* Ag16Cd8GeSi7S32 in Cm, (100) surface: r2SCAN γ_surf 0.2 J/m^2